Al on the Mg site (Al_Mg) in rhombohedral Mg2BrCl3 (R-3m) (site 9e at 0.5 0 0) was studied in r2SCAN+rVV10 with HSE06 band edges, where its transition level above valence band (+1/0) equals 4.89 eV, its transition level below conduction band (+1/0) equals 1.63 eV, its transition level above valence band (0/-1) equals 5.01 eV and its transition level below conduction band (0/-1) equals 1.51 eV.

Within DFT-HSE06, a F–N defect pair (F_O–N_O) in baddeleyite (ZrO2) (remark: F_O–N_O(+6) may not be converged) is found to have a binding energy (positive if they attract) (Fermi level at the host's own trapped hole's level) of -0.58 eV.